DFT results

Compound; Space group; Theory; Result
tetragonal CsPdPS4; #140; r²SCAN+rVV10; occupied S 3p band center relative to the valence band maximum -2.79 eV
HgGa2SeS3; P1; r2SCAN; "occupied Se 4p band center relative to the valence band maximum -1.95 eV; S 3p PDOS per atom integrated over occupied states 4.7; occupied S 3p band center relative to the valence band maximum -2.29 eV"
LiIn2S3Br; R-3m; r2SCAN; occupied Br 4p band center relative to the valence band maximum -2.78 eV
trigonal CeCdI6; #162; r²SCAN+rVV10; occupied I 5p band center relative to the valence band maximum -1.45 eV
monoclinic RbMnPaSe4; #11; r²SCAN+rVV10; "occupied Pa 5f band center relative to the valence band maximum -1.68 eV; Se 4p PDOS per atom integrated over occupied states 4.6; occupied Se 4p band center relative to the valence band maximum -2.65 eV"
defect chalcopyrite mercury gallium selenide; #82; r²SCAN+rVV10; occupied Se 4p band center relative to the valence band maximum -2.30 eV
rhombohedral Na2AgAcCl6; #146; r²SCAN+rVV10; occupied Cl 3p band center relative to the valence band maximum -2.17 eV
LaCuZnAs2; P3m1; r2SCAN; "occupied Zn 3d band center relative to the valence band maximum -7.78 eV; As 4s PDOS per atom integrated over occupied states 1.6; occupied As 4s band center relative to the valence band maximum -11.28 eV; As 4p PDOS per atom integrated over occupied states 4.2; occupied As 4p band center relative to the valence band maximum -3.14 eV"